{"compound": "a free-standing (-111) film of 3 cation layers cut from monoclinic (P21/c) Hf0.5Zr0.5O2", "system": "Hf and Zr in alternate planes, with 4 H2O taken up on each face per 44 Å² cell", "method": "r2SCAN+rVV10", "remark": "not checked against measurements", "surface stress component parallel to the 6.73 Å lattice vector (positive = tensile) [N/m]": 1.20, "surface stress σ_s perpendicular to the 6.73 Å cell vector (negative if compressive) [N/m]": 1.69, "magnitude of the shear component of the surface stress along the 6.73 Å axis [N/m]": 0.11}